Calculated properties

Calculations on CaIn7Sn (Cmmm) with r2SCAN yield a mass per unit volume of 6.76 g/cm³, an atomization energy per atom of 2.63 eV/atom and a DOS(E_F) of 0.44 per eV per atom.
With r2SCAN, we obtain for RaTa₂N₄ (Amm2) a mass per unit volume of 8.39 g/cm³ and an atomization energy per atom of 6.42 eV/atom.